DFT results

## F at the Σ19 symmetric tilt grain boundary of bcc W with boundary plane (116) and tilt axis [1-10], one solute per 0.62 nm² of boundary area
RPBE results
remark: the same calculation in r2SCAN missed its lab check
segregation energy at the most stable site, relative to a substitutional site in bulk W (negative = favorable segregation): -3.61 eV